Calculated properties

Crystal & Symmetry & Case & Functional & AMSET thermopower at n = 10¹⁹ cm⁻³ and T = 900 K [μV K⁻¹] \\
\hline
LiCu$_2$VO$_4$ & P$\bar{4}$2m, No. 111 & temperature: 900, carriers: electrons, doping: 19 & AMSET in r2SCAN with spin-orbit coupling & -627 \\